Na2CuAs (space group Cmcm)
functional: HSE06
calculated minimum vertical band gap: 1.363 eV

Cu2ZnSiS4 (space group Pc), +2% uniaxial strain along [100], other dimensions held
functional: DD-RSH-CAM
calculated minimum vertical band gap: 3.568 eV
experiment: unstrained Cu2ZnSiS4 (wurtz-stannite, Pmn21): smallest direct gap 3.39 eV (single crystal, E perpendicular to c, extrapolated to 0 K, piezoreflectance)

LiScCl4 (space group P2/m)
functional: r2SCAN+D3(BJ)
calculated minimum vertical band gap: 3.370 eV

NaLiS (space group P4/nmm)
functional: PBEsol+SOC
calculated minimum vertical band gap: 3.017 eV

Sc2Se2Te (space group Immm)
functional: vdW-DF3-opt2
calculated minimum vertical band gap: 1.113 eV

BaHfAs2O8 (space group C2/m), on the lattice of BaHfP2O8
functional: GW (G0W0@HSE06)
calculated minimum vertical band gap: 7.231 eV

ordered AgGa0.5Al0.5Se2 (space group I-42m)
functional: HSE06
calculated minimum vertical band gap: 1.314 eV
hole effective mass mh* harmonically averaged over directions: 0.340 m₀

CdZn5S4Te2 (space group P3m1)
functional: HSE06
calculated minimum vertical band gap: 0.475 eV